{"formula": "RhNiCu2Al4", "sg": "#44", "xc": "SOGGA", "remark": "doubtful: it includes the strain energy of another functional's geometry", "ΔHf [eV per atom]": -0.55}
{"formula": "Mg4Pb4Te3SSe4", "sg": "#1", "xc": "r²SCAN", "ΔHf [eV per atom]": -0.90}
{"formula": "Mg2Au2Ga", "sg": "#127", "xc": "GGA-PBEsol", "ΔHf [eV per atom]": -0.45}
{"formula": "Sc3Se2S", "sg": "#71", "xc": "optB88-vdW", "remark": "doubtful: it includes the strain energy of another functional's geometry", "ΔHf [eV per atom]": -1.90}
{"formula": "W2GaC", "sg": "#194", "xc": "BLYP", "ΔHf [eV per atom]": 0.11}
{"formula": "AuCd2InSe4", "sg": "#8", "xc": "GGA-PBEsol", "ΔHf [eV per atom]": -0.39}
{"formula": "MgSiBi2", "sg": "P4/mmm", "xc": "PET-OMat-S (machine-learned potential)", "ΔHf [eV per atom]": 0.29}
{"formula": "NiPd7Al8", "sg": "#8", "xc": "AM05", "remark": "doubtful: it includes the strain energy of another functional's geometry", "ΔHf [eV per atom]": -0.65}
{"formula": "BaHfSe3", "sg": "#38", "xc": "RPA@r²SCAN", "ΔHf [eV per atom]": -1.79}
{"formula": "HNiS2", "sg": "#31", "xc": "rev-vdW-DF2", "ΔHf [eV per atom]": -0.34}
{"formula": "AgZn2GaO4", "sg": "#40", "xc": "r²SCAN", "ΔHf [eV per atom]": -1.43}
{"formula": "NiIn5", "sg": "Pmma", "xc": "WC", "ΔHf [eV per atom]": -0.02}
{"formula": "Ni3HgAl2", "sg": "P4/mmm", "xc": "RPA@r²SCAN", "ΔHf [eV per atom]": -0.38}
{"formula": "Ba2AuP", "sg": "R3m", "xc": "RPA@r²SCAN", "ΔHf [eV per atom]": -0.98}
{"formula": "CaPdO3", "sg": "#186", "xc": "MACE-MPA-0 (machine-learned potential)", "ΔHf [eV per atom]": -1.45}
{"formula": "SiBiTe3", "sg": "#148", "xc": "MACE-MPA-0 (machine-learned potential)", "remark": "doubtful: it includes the strain energy of another functional's geometry", "ΔHf [eV per atom]": -0.22}
{"formula": "ScBi2AlGaN5", "sg": "#8", "xc": "HSE", "ΔHf [eV per atom]": -0.22}
{"formula": "CdCl2", "case": "sheet", "xc": "r²SCAN", "ΔHf [eV per atom]": -1.33}
{"formula": "Y6NbSe12", "sg": "#148", "xc": "MACE-MPA-0 (machine-learned potential)", "ΔHf [eV per atom]": -1.53}
{"formula": "SrPt2GaAl", "sg": "#119", "xc": "OFR2", "ΔHf [eV per atom]": -0.93}
{"formula": "Rb3CrTe4", "sg": "#217", "xc": "N12", "ΔHf [eV per atom]": -0.47}
{"formula": "Fe2Pt3Ni2", "sg": "#8", "xc": "PET-OMat-S (machine-learned potential)", "ΔHf [eV per atom]": -0.11}
{"formula": "MgHf2B6", "sg": "#191", "xc": "PET-OMat-S (machine-learned potential)", "ΔHf [eV per atom]": -0.69}
{"formula": "TaCoNiGa", "sg": "#216", "xc": "BLYP", "ΔHf [eV per atom]": -0.23}